Q: What does r2SCAN+rVV10 give for Zn4 cluster adsorbed on the bare TiN(111) surface with Ti termination (putative global minimum, unreacted with the surface) (remark: this method missed its lab check; a larger cell may hold a lower, longer shape; the slab's magnetism may be an artefact)?
A: The binding energy per atom against isolated adatoms (positive if bound) is 0.18 eV, the energy to detach one atom as an isolated adatom is 0.36 eV, the energy per atom relative to the bulk metal is -0.41 eV, the binding energy per atom against free atoms (positive if bound) is 2.10 eV and the energy to split into adsorbed clusters of 2 and 2 atoms is 0.41 eV.